Crystal, Symmetry, Functional, Average distance between Cu and its 10 nearest neighbours [angstrom]
Cu3Ag3Sn2Sb2, Pm, DFT-PBEsol, 2.876